unsupported (001) nanosheet comprising 8 cationic layers of orthorhombic Pca21-Hf₀.₅Zr₀.₅O₂, polarization along c, alternating Hf and Zr planes, 1 F⁻ adsorbed on the positive surface and as many O replaced by F on the negative surface per 26 Å² cell | r2SCAN+rVV10 (remark: not checked against measurements) | change from the bulk in the spacing between cation layers 7 and 8 (counted from the polarization's positive face) -1.0 %
diamond-cubic germanium, fluorine interstitial defect, experimental lattice constants, q = +1 | r2SCAN (remark: such values missed their lab check; one k-point can split like atoms by about 0.3 eV) | initial-state Ge 2p binding-energy shift from the perfect crystal (mean over 2 atoms 4.0 Å from the defect's centre) 0.26 eV | initial-state Ge 2p binding-energy shift from the perfect crystal (mean over 2 atoms 4.1 Å from the defect's centre) 0.26 eV | initial-state Ge 2p binding-energy shift from the perfect crystal (one atom 4.3 Å from the defect's centre) 0.25 eV
cubic zinc-blende (F-43m) Ga₀.₇₅Sc₀.₂₅N with 12.5% O on the anion sublattice and compensating cation vacancies on 4.17% of cation sites, cell and ions relaxed to zero stress, single Ga₃₄Sc₁₂N₄₂O₆ SQS cell | LDA (remark: not checked against measurements) | lattice constant a 4.541 Å
bare Cu(111), HfCl4 adsorbed on a full inhibitor layer of 2,2,6,6-tetramethyl-3,5-heptanedione (enol) (bound by Hthd → C11H19O2* + ½ H2; 1.3 per nm²), less one molecule per cell,, 1.48 nm² cell, gas at 10 Pa | transition-state theory on rev-vdW-DF2//r2SCAN+rVV10 (remark: not checked against measurements; with estimated vibrations) | log10 of the equilibrium fractional coverage by the intact molecule, ignoring reactions (250 °C) -3.3